compound; symmetry; method; lowest optical-branch frequency at the BZ center (negative for an imaginary mode) [cm^-1]
Sn4PbGeS2Te4; Cm; DFT (PBEsol); 25.45
Ag2ZnSn; Cmmm; BEEF-vdW; 17.98